* BaYZn₂Ge₂, (112̄0)-oriented slab, slab thickness of about 8 Å, indexed in the ordered cell, Zn atoms nearest the surface replaced with Hg: DFT-LDA D(E) averaged from about 0.2 eV below to about 0.2 eV above EF 0.638 states/eV per atom
* Ni₃Sn₂Sb [Cmcm], (100) face, d_slab = 11.8 Å: EV93 D(E) averaged from about 0.2 eV below to about 0.2 eV above EF 0.626 states/eV per atom
* TaCoCuAl [P4mm]: hybrid DFT (HSE06) D(E) averaged from about 0.2 eV below to about 0.2 eV above EF 0.440 states/eV per atom, Fermi velocity averaged over the Fermi surface 4.991 10⁵ m/s
* W₂PtPd₃ [Pmm2], (110) face, d_slab = 9.0 Å: DFT (PBEsol) D(E) averaged from about 0.2 eV below to about 0.2 eV above EF 0.597 states/eV per atom
* Zr₅Ag [P4/mmm]: v2-sregTM D(E) averaged from about 0.2 eV below to about 0.2 eV above EF 1.112 states/eV per atom
* SrAl₂H₂ [P3̄m1], (112̄0) face, d_slab = 11.3 Å: vdW-DF2 D(E) averaged from about 0.2 eV below to about 0.2 eV above EF 0.364 states/eV per atom
* V3WCr [C2/m], (110) surface, 8.7 Å film: HISS D(E) averaged from about 0.2 eV below to about 0.2 eV above EF 0.603 states/eV per atom
* In₅Te₂SeS₂ [R3̄m]: HSE03 (remark: doubtful) D(E) averaged from about 0.2 eV below to about 0.2 eV above EF 0.327 states/eV per atom
* MgVN2 [R-3m], (11-20) surface, 8.7 Å film: r²SCAN+D3(BJ)-ATM D(E) averaged from about 0.2 eV below to about 0.2 eV above EF 0.233 states/eV per atom, DOS spin polarization near EF 84.75 %, highest spin moment of any atom 0.925 Bohr magnetons
* Mn₃Rh₂Pt [P3̄m1], (101̄0) face, d_slab = 11.1 Å: vdW-DF2 D(E) averaged from about 0.2 eV below to about 0.2 eV above EF 0.864 states/eV per atom, DOS spin polarization near EF 39.83 %, highest spin moment of any atom 4.188 Bohr magnetons
* hexagonal ZrO: r²SCAN-L D(E) averaged from about 0.2 eV below to about 0.2 eV above EF 0.032 states/eV per atom
* SrAuP [I4̄m2]: TASK D(E) averaged from about 0.2 eV below to about 0.2 eV above EF 0.058 states/eV per atom
* HfRuPtSi₂ [I4̄m2], (100) face, d_slab = 7.9 Å: DFT (PBEsol) D(E) averaged from about 0.2 eV below to about 0.2 eV above EF 0.665 states/eV per atom
* Au₃GaSn [P2₁/m]: DFT (PBEsol) D(E) averaged from about 0.2 eV below to about 0.2 eV above EF 0.349 states/eV per atom
* Sc₃Rh₂PdGa₃ [P6̄2m], (101̄0) face, d_slab = 12.4 Å: optB88-vdW (remark: doubtful) D(E) averaged from about 0.2 eV below to about 0.2 eV above EF 0.729 states/eV per atom
* Li₂CdSb [Fm3̄m]: DFT-LDA D(E) averaged from about 0.2 eV below to about 0.2 eV above EF 0.250 states/eV per atom